{"formula": "orthorhombic CaY₅In₆", "sg": "Immm", "xc": "DFT-r2SCAN", "ε′(633 nm)": -0.92, "imaginary part of the dielectric constant at a wavelength of 633 nm": 26}
{"formula": "orthorhombic La₂Ru₃", "sg": "Cmce", "xc": "DFT-r2SCAN", "ε′(633 nm)": 4.8, "imaginary part of the dielectric constant at a wavelength of 633 nm": 28}
{"formula": "tetragonal MgPd₁₄Ga", "sg": "P4/mmm", "xc": "DFT-r2SCAN", "ε′(633 nm)": -13, "imaginary part of the dielectric constant at a wavelength of 633 nm": 19}
{"formula": "tetragonal RhPd₂Al₃", "sg": "P4/mmm", "xc": "DFT-r2SCAN", "ε′(633 nm)": -6.5, "imaginary part of the dielectric constant at a wavelength of 633 nm": 6.1}
{"formula": "hexagonal Nb₅Al₄", "sg": "P6₃/mcm", "xc": "DFT-r2SCAN", "ε′(633 nm)": -0.90, "imaginary part of the dielectric constant at a wavelength of 633 nm": 21}
{"formula": "tetragonal Y₂AgZnAs₂O₂", "sg": "P4̄m2", "xc": "DFT-r2SCAN", "ε′(633 nm)": 3.2, "imaginary part of the dielectric constant at a wavelength of 633 nm": 1.6}
{"formula": "monoclinic Rh₄SiSb₃", "sg": "Pm", "xc": "DFT-r2SCAN", "ε′(633 nm)": 11, "imaginary part of the dielectric constant at a wavelength of 633 nm": 21}
{"formula": "Ba3Pd2In3", "sg": "Cmcm", "xc": "DFT-r2SCAN", "ε′(633 nm)": -3.7, "imaginary part of the dielectric constant at a wavelength of 633 nm": 9.9}
{"formula": "orthorhombic Pd₃Sn", "sg": "Pmmn", "xc": "DFT-r2SCAN", "ε′(633 nm)": -6.4, "imaginary part of the dielectric constant at a wavelength of 633 nm": 15}
{"formula": "tetragonal LaSc₂Co", "sg": "P4/mmm", "xc": "DFT-r2SCAN", "ε′(633 nm)": -3.5, "imaginary part of the dielectric constant at a wavelength of 633 nm": 20}
{"formula": "Fe6IrGe", "sg": "P4/mmm", "xc": "DFT-r2SCAN", "ε′(633 nm)": -6.9, "imaginary part of the dielectric constant at a wavelength of 633 nm": 23}
{"formula": "Hf3RhIr2", "sg": "P4/mmm", "xc": "DFT-r2SCAN", "ε′(633 nm)": -6.0, "imaginary part of the dielectric constant at a wavelength of 633 nm": 13}
{"formula": "tetragonal Sr₂Rh₃AgSb₄", "sg": "P4̄m2", "xc": "DFT-r2SCAN", "ε′(633 nm)": -4.4, "imaginary part of the dielectric constant at a wavelength of 633 nm": 8.0}
{"formula": "MoCrNi2", "sg": "I4/mmm", "xc": "DFT-r2SCAN", "ε′(633 nm)": -1.5, "imaginary part of the dielectric constant at a wavelength of 633 nm": 42}
{"formula": "FeB-type TiSi", "sg": "Pnma", "xc": "DFT-r2SCAN", "ε′(633 nm)": 1.7, "imaginary part of the dielectric constant at a wavelength of 633 nm": 19}
{"formula": "YSb3", "sg": "Pmm2", "xc": "r2SCAN+rVV10", "ε′(633 nm)": 9.8, "imaginary part of the dielectric constant at a wavelength of 633 nm": 26}